r2SCAN+rVV10 run on Ca3PuTe4 (space group P4/mmm) finished: mean Bader basin volume (Ca) = 14.7 Å³, mean Bader basin volume (Pu) = 24.5 Å³, mean Bader basin volume (Te) = 46.7 Å³
DFT (r2SCAN) run on Ag3SbO4 (space group P4122) finished: electrons per atom (filled shells, O 2p) = 5.1, band centre from the valence band top (filled shells, O 2p) = -3.64 eV
r2SCAN+rVV10 run on In3AsTe3 (space group Cm) finished: electron density of states mass = 0.075 m_e, effective density of conduction states at 300 K = 5.2e+17 per cm³, distance to the next conduction band = 0.90 eV, hole mass = 0.49 m_e, hole density of states mass = 1.4 m_e, effective density of valence states at 300 K = 4.1e+19 per cm³
DFT (r2SCAN) run on Y4ZnInAl2 (space group R-3m) finished: nearest neighbours (Y–Zn) = 3.05 Å, nearest neighbours (Y–Al) = 3.07 Å, nearest neighbours (Y–In) = 3.18 Å